{"formula": "CePb2TaO6", "sg": "R3", "xc": "PBE", "formation energy from the elements [eV per atom]": -2.28}
{"formula": "GaAl3In2N6", "sg": "P3m1", "xc": "HSE06@PBE", "calculated Eg (direct) [eV]": 1.879}
{"formula": "RbK5Br6", "sg": "C2/m", "case": "on the lattice of RbK5Cl6", "xc": "PBE0", "calculated band-gap energy [eV]": 6.85}
{"formula": "MgZn3O4", "sg": "P3m1", "case": "-1.6% (0001) biaxial strain", "xc": "PET-OMat-S (machine-learned potential)", "volume per atom [Å3/atom]": 12.1}